Computed values

- α-aluminium oxide, Ge–F complex (Ge_Al–F_O), charge +1, spin 1/2, about C1 symmetry, nucleus: O with 1 Ge at 1.88 Å and 3 Al at 1.89 to 2.05 Å, 1.88 Å from the atom with the most spin: hybrid DFT (HSE06) (remark: this charge is never the stable one; the sign means little, as η is near 1) quadrupole coupling eQVzz/h of ¹⁷O 3.04 MHz, field-gradient asymmetry η 0.92
- α-quartz silicon dioxide (P3₂21, #154), K–Ga complex (Kᵢ–Ga_Si), charge +1, spin 1/2, about C1 symmetry, nucleus: O with 2 Si at 1.60 to 1.63 Å, 2.52 Å from the atom with the most spin: r2SCAN on HSE06 geometries (remark: HSE06, which gave the structure, may spread the hole too far) quadrupole coupling eQVzz/h of ¹⁷O -4.43 MHz, net spin on the atom (in its Voronoi cell) 0.087 electrons
- monoclinic hafnium dioxide (P2₁/c, #14), Sr–Nb complex (Sr_Hf–Nb_Hf), charge -2, spin 1/2, about C1 symmetry, nucleus: O with 1 Nb at 2.04 Å and 2 Hf at 2.06 to 2.12 Å, 2.04 Å from the atom with the most spin: hybrid DFT (HSE06) (remark: the sign means little, as η is near 1) quadrupole coupling eQVzz/h of ¹⁷O 1.77 MHz, field-gradient asymmetry η 0.92
- hafnium zirconate (Pc, #7), substitutional Cr on the Hf site, polar orthorhombic phase, Hf and Zr in alternate (001) planes, charge -2, spin 2, about C1 symmetry, nucleus: O with 2 Zr at 2.06 to 2.18 Å and 1 Hf at 2.11 Å, 2.5 Å from the atom with the most spin: DD-PBE0 on HSE06 geometries (remark: the sign means little, as η is near 1) quadrupole coupling eQVzz/h of ¹⁷O 1.47 MHz